Simulation summary

With r2SCAN+rVV10, we obtain for tetragonal Na2ZnSnO4 (I-4) a calculated density of 4.45 g/cm3, a decomposition energy (negative if stable) of 150 meV atom⁻¹ and an atomisation energy per atom of 4.10 eV per atom.

With r2SCAN+rVV10, we obtain for orthorhombic Cs5SnSbP2 (Pnma) a calculated density of 4.38 g/cm3, a decomposition energy (negative if stable) of 16 meV atom⁻¹ and an atomisation energy per atom of 2.47 eV per atom.

With r2SCAN, we obtain for monoclinic CsRb5BaSi8O20 (Pc) a calculated density of 3.59 g/cm3, a decomposition energy (negative if stable) of 46 meV atom⁻¹ and an atomisation energy per atom of 5.66 eV per atom.

With r2SCAN, we obtain for hexagonal Hf2Zr3Pt3 (P63/mcm) a calculated density of 12.79 g/cm3, a decomposition energy (negative if stable) of 24 meV atom⁻¹, an atomisation energy per atom of 6.76 eV per atom and a N(EF) of 0.82 per eV per atom.

Calculations on tetragonal AuAlGeSe4 (I-4) with r2SCAN yield a calculated density of 5.82 g/cm3, a decomposition energy (negative if stable) of 49 meV atom⁻¹ and an atomisation energy per atom of 3.48 eV per atom.

Calculations on orthorhombic CuAl4 (Cmmm) with r2SCAN yield a calculated density of 3.54 g/cm3, a decomposition energy (negative if stable) of 108 meV atom⁻¹, an atomisation energy per atom of 3.67 eV per atom and a N(EF) of 0.37 per eV per atom.

Calculations on MgHg3S4 (I-42m) with r2SCAN+rVV10 yield a calculated density of 6.33 g/cm3, a decomposition energy (negative if stable) of 53 meV atom⁻¹ and an atomisation energy per atom of 2.60 eV per atom.

With r2SCAN, we obtain for cubic ordered Mg0.25Zn0.75O (Pm-3m) a calculated density of 6.14 g/cm3, a decomposition energy (negative if stable) of 74 meV atom⁻¹ and an atomisation energy per atom of 4.08 eV per atom.